First-principles data

Calculations on monoclinic K2PaI2Br4 (C2/m, #12) with r2SCAN+rVV10 yield an electron mass in a direction 19° away from the perpendicular to the b–c plane of 6.2 m_e, an electron effective mass along the b axis of 12 m_e and an electron m* at 19° relative to the c axis of 18 m_e.

Calculations on tetragonal Cs3Ca2I2Cl5 (I4/mmm, #139) with r2SCAN+rVV10 yield an in-plane electron effective mass m*_ab of 0.55 m_e.

Calculations on monoclinic LiAlSi2O6 (C2/c, #15) with r²SCAN yield an electron effective mass along the b axis of 0.47 m_e, an electron effective mass at 13° from [10−1] of 0.48 m_e and an electron effective mass at 21° from [101] of 0.49 m_e.

Calculations on monoclinic Na3TlCl6 (C2, #5) with r2SCAN+rVV10 yield an electron effective mass at 2° from [101] of 0.95 m_e, an electron effective mass along the b axis of 1.4 m_e and an effective electron mass m*_e (∥ [10−1]) of 2.1 m_e.

Calculations on KTl2InCl6 (R-3) with r2SCAN+rVV10 yield an in-plane electron effective mass m*_ab of 4.4 m_e and an electron effective mass along [001] of 1.4 m_e.

With r2SCAN+rVV10, we obtain for Rb2NbBr6 (I4/mmm) an in-plane electron effective mass m*_ab of 1.9 m_e and an electron effective mass along [001] of 1.1 m_e.

With r2SCAN+U, we obtain for trigonal Sc4V2O9 (P-3c1, #165) an in-plane electron effective mass m*_ab of 5.3 m_e and an electron effective mass along [001] of 11 m_e.

Calculations on orthorhombic Li2SrSbH (Cmcm, #63) with r²SCAN yield an electron effective mass along [001] of 0.50 m_e, a m_e* along a of 0.61 m_e and an electron effective mass along the b axis of 0.74 m_e.

Calculations on monoclinic Rb2Y2PtO6 (C2/m, #12) with r²SCAN yield an electron mass in a direction 13° away from the perpendicular to the b–c plane of 4.2 m_e, an electron effective mass along the b axis of 6.6 m_e and an electron m* at 13° relative to the c axis of 10 m_e.

With r2SCAN+rVV10, we obtain for monoclinic AgAlP2Se6 (C2, #5) a conduction-band effective mass at 3° from the normal to the (001) plane of 0.68 m_e and an electron mass transverse to that direction of 0.21 m_e.

Calculations on triclinic BaAu2SiSeS3 (P1, #1) with r2SCAN+rVV10 yield an electron effective mass m_e* at 10° from a of 0.25 m_e, an electron effective mass at 7° from [1−1−1] of 0.35 m_e and an electron effective mass at 5° from [01−1] of 0.40 m_e.

Calculations on orthorhombic KVCl5 (Imm2, #44) with r2SCAN+U+rVV10 yield a m_e* along a of 6.4 m_e and an electron effective mass along the b axis of 18 m_e.